{"formula": "N8 Nb1 O8 Sb1 Ta6", "sg": "P1", "xc": "DFT (PBE)", "enthalpy of mixing ΔH_mix from the Cm end members Ta₃NbN₄O₄ and Ta₃SbN₄O₄ [meV per atom]": 0.888}